At the r²SCAN level, ScAlN2 (space group P4/mmm) (at 4.5 GPa) shows a lowest q = 0 optical phonon frequency ν_opt (minus sign if imaginary) of 180.9 cm⁻¹. According to r²SCAN, MgHg2Se3 (space group P63mc) has a lowest q = 0 optical phonon frequency ν_opt (minus sign if imaginary) of 15.70 cm⁻¹, an average lattice thermal conductivity at 300 K of 0.917 W m⁻¹ K⁻¹, a κL perpendicular to c at 300 K of 1.129 W m⁻¹ K⁻¹ and an isotopically pure lattice thermal conductivity κ_pure at 300 K, averaged over x, y and z of 0.928 W m⁻¹ K⁻¹. At the r²SCAN level, K3Ta2SbO9 (space group P-3m1, no. 164) shows a lowest q = 0 optical phonon frequency ν_opt (minus sign if imaginary) of 158.4 cm⁻¹, a one-third of the trace of the high-frequency dielectric tensor of 4.410, an isotropically averaged refractive index n(λ → ∞) of 2.100 and a Δn (ne − no) of -0.012. According to r²SCAN, ScZrRuCo (space group P4mm) (+1.2% biaxial strain in the (100) plane) has a lowest q = 0 optical phonon frequency ν_opt (minus sign if imaginary) of 118.2 cm⁻¹. According to HSE06, scheelite-type zirconium orthosilicate has a lowest q = 0 optical phonon frequency ν_opt (minus sign if imaginary) of 201.9 cm⁻¹. At the r²SCAN level, PdCo8 (space group I4/mmm) shows a lowest q = 0 optical phonon frequency ν_opt (minus sign if imaginary) of 148.4 cm⁻¹. At the MACE-MPA-0 (machine-learned potential) level, Au2CdZn (space group P4/mmm, no. 123) shows a lowest q = 0 optical phonon frequency ν_opt (minus sign if imaginary) of 51.64 cm⁻¹. According to PBEsol, InGa5ScP7 (space group R3m) has a lowest q = 0 optical phonon frequency ν_opt (minus sign if imaginary) of 16.24 cm⁻¹. According to PBEsol, MoV4 (space group I4/m, no. 87) (constrained to the MoFe4 lattice) has a lowest q = 0 optical phonon frequency ν_opt (minus sign if imaginary) of 230.8 cm⁻¹. At the PBEsol level, RhCuGa2 (space group I-4m2, no. 119) (constrained to the CoCuGa2 lattice) shows a lowest q = 0 optical phonon frequency ν_opt (minus sign if imaginary) of 116.2 cm⁻¹. According to PBEsol, Li2AcInSe3S (space group Cm) has a lowest q = 0 optical phonon frequency ν_opt (minus sign if imaginary) of 66.79 cm⁻¹, a one-third of the trace of the high-frequency dielectric tensor of 7.021 and an isotropically averaged refractive index n(λ → ∞) of 2.650. According to rVV10, Sb2S2Se (space group R-3m) (at 1.5 GPa) has a lowest q = 0 optical phonon frequency ν_opt (minus sign if imaginary) of 54.87 cm⁻¹. At the r2SCAN+D3(BJ) level, ScBr3 (scandium tribromide) (space group Pm-3m, no. 221) shows a lowest q = 0 optical phonon frequency ν_opt (minus sign if imaginary) of 47.48 cm⁻¹, a one-third of the trace of the high-frequency dielectric tensor of 3.957, an isotropically averaged refractive index n(λ → ∞) of 1.989 and a Δn (ne − no) of 0.000. According to r²SCAN, PbSb2SnO6 (space group R3, no. 146) has a lowest q = 0 optical phonon frequency ν_opt (minus sign if imaginary) of 52.53 cm⁻¹, a one-third of the trace of the high-frequency dielectric tensor of 4.006, an isotropically averaged refractive index n(λ → ∞) of 2.002 and a Δn (ne − no) of -0.056. According to MACE-MPA-0 (machine-learned potential), FePdCu2 (space group P4mm, no. 99) (-1% uniaxial deformation along [100]) has a lowest q = 0 optical phonon frequency ν_opt (minus sign if imaginary) of 106.0 cm⁻¹. According to PET-OMat-S (machine-learned potential), ZnInAlS4 (space group I-4) has a lowest q = 0 optical phonon frequency ν_opt (minus sign if imaginary) of 86.38 cm⁻¹. According to PET-MAD-S 1.6 (machine-learned potential), Mg2AsP7 (space group P1, no. 1) (biaxial ε∥ = +1%, (001) plane) has a lowest q = 0 optical phonon frequency ν_opt (minus sign if imaginary) of 101.9 cm⁻¹. At the r²SCAN level, Co6Zn3Si2Ge (space group Cmmm) (-2% biaxial strain in the (001) plane) shows a lowest q = 0 optical phonon frequency ν_opt (minus sign if imaginary) of 143.9 cm⁻¹. According to r²SCAN, Na2SnTeO6 (space group R3, no. 146) (-1% uniaxial deformation along [0001]) has a lowest q = 0 optical phonon frequency ν_opt (minus sign if imaginary) of 146.9 cm⁻¹, a one-third of the trace of the high-frequency dielectric tensor of 3.110, an isotropically averaged refractive index n(λ → ∞) of 1.764 and a Δn (ne − no) of -0.199. According to MACE-MPA-0 (machine-learned potential), Ti3Ir2NiAl3 (space group P-62m, no. 189) (under biaxial strain of +4.5% in the (0001) plane, other dimensions fixed) has a lowest q = 0 optical phonon frequency ν_opt (minus sign if imaginary) of 58.82 cm⁻¹. At the r²SCAN level, ScSnTe (space group P4/nmm, no. 129) shows a lowest q = 0 optical phonon frequency ν_opt (minus sign if imaginary) of 38.07 cm⁻¹. According to r²SCAN, BaVAsO6 (space group P312, no. 149) has a lowest q = 0 optical phonon frequency ν_opt (minus sign if imaginary) of -76.49 cm⁻¹, a one-third of the trace of the high-frequency dielectric tensor of 4.381 and an isotropically averaged refractive index n(λ → ∞) of 2.093. At the r2SCAN+D3(BJ) level, Ga7AlS8 (space group P3m1, no. 156) (-1% uniaxial deformation along [11-20]) shows a lowest q = 0 optical phonon frequency ν_opt (minus sign if imaginary) of 15.17 cm⁻¹. According to PBEsol, YGaSe2 (space group R-3m, no. 166) has a lowest q = 0 optical phonon frequency ν_opt (minus sign if imaginary) of 72.17 cm⁻¹. At the r²SCAN level, In3Al4P7 (space group R3m, no. 160) (constrained to the In3Al4As7 lattice) shows a lowest q = 0 optical phonon frequency ν_opt (minus sign if imaginary) of 40.01 cm⁻¹. According to r²SCAN, Y6WO12 (space group R-3, no. 148) has a lowest q = 0 optical phonon frequency ν_opt (minus sign if imaginary) of 113.1 cm⁻¹. According to PBEsol, SrCaGe2Se4 (space group P2/m, no. 10) (biaxial ε∥ = -1.2%, (001) plane) has a lowest q = 0 optical phonon frequency ν_opt (minus sign if imaginary) of 50.88 cm⁻¹, a one-third of the trace of the high-frequency dielectric tensor of 10.62 and an isotropically averaged refractive index n(λ → ∞) of 3.258. At the HSE06 level, L10 VIr shows a lowest q = 0 optical phonon frequency ν_opt (minus sign if imaginary) of 179.4 cm⁻¹. According to r²SCAN, Ga3AlPAs3 (space group Pmm2, no. 25) (biaxial ε∥ = +1.5%, (001) plane) has a lowest q = 0 optical phonon frequency ν_opt (minus sign if imaginary) of 79.01 cm⁻¹, a one-third of the trace of the high-frequency dielectric tensor of 10.28 and an isotropically averaged refractive index n(λ → ∞) of 3.206. According to rVV10, SiTe2 (silicon ditelluride) (space group Ibam, no. 72) (biaxial ε∥ = -1.5%, (001) plane) has a lowest q = 0 optical phonon frequency ν_opt (minus sign if imaginary) of 51.11 cm⁻¹. According to PBEsol, InGaAl2N4 (space group P-42m, no. 111) (biaxial ε∥ = +0.8%, (110) plane) has a lowest q = 0 optical phonon frequency ν_opt (minus sign if imaginary) of 153.1 cm⁻¹, an average lattice thermal conductivity at 300 K of 79.42 W m⁻¹ K⁻¹, a κL perpendicular to c at 300 K of 86.30 W m⁻¹ K⁻¹, a κL along the c axis at 300 K of 65.66 W m⁻¹ K⁻¹ and an isotopically pure lattice thermal conductivity κ_pure at 300 K, averaged over x, y and z of 80.90 W m⁻¹ K⁻¹. At the PBEsol level, SnSiO4 (space group I-4, no. 82) (under 7.5 GPa pressure) shows a lowest q = 0 optical phonon frequency ν_opt (minus sign if imaginary) of 115.1 cm⁻¹.